First-principles data

We ran RPBE-D3//r²SCAN+rVV10 on acetic acid adsorbed on bare α-quartz SiO2(0001), closed by siloxane bridges (molecular adsorption, coverage 0.70 nm⁻²) (remark: not checked against measurements) and found that its adsorption energy, defined as E(adsorbate/surface) − E(surface) − E(free adsorbate) is -0.33 eV. We ran ωB97M-V//r²SCAN+rVV10 on thiophene adsorbed on hydroxylated monoclinic HfO2(-111), with 2.3 terminal OH and 2.3 bridging OH per nm² (molecular adsorption, coverage 0.76 nm⁻²) (remark: not checked against measurements) and found that its adsorption energy, defined as E(adsorbate/surface) − E(surface) − E(free adsorbate) is -0.91 eV. We ran RPBE-D3//r²SCAN+rVV10 on ZrCl4 adsorbed on hydroxylated α-Al2O3(0001), with 15.3 bridging OH per nm² (coverage 0.73 per nm², intact) (remark: not checked against measurements) and found that its adsorption energy, defined as E(adsorbate/surface) − E(surface) − E(free adsorbate) is -2.28 eV. When MoO₂Cl₂ on Si(111) terminated by one H atom per surface Si atom (molecular adsorption, coverage 0.87 nm⁻²) is calculated with r²SCAN+rVV10 (remark: not checked against measurements; at best metastable, as a reacted form is lower in r2SCAN+rVV10), the adsorption energy, defined as E(adsorbate/surface) − E(surface) − E(free adsorbate) is -0.30 eV.